First-principles data

ordered Al0.75Ga0.25N [#38] / HSE06 / volume 11.1 Å³/atom
WRu3Co2 [P-6m2] / PBEsol / formation energy 0.17 eV/atom
In4N3As [#25] / PET-OMAD-S (machine-learned potential) / volume 18.0 Å³/atom
W5Pt [#65] / r²SCAN / density of states within about 0.2 eV of the Fermi level 0.834 states/eV per atom / shear modulus (Hill average) 93.40 GPa / Young's modulus (Hill average) 254.8 GPa / Poisson's ratio (Hill average) 0.364 / longitudinal speed of sound in a polycrystal 4.732 km/s / transverse speed of sound in a polycrystal 2.189 km/s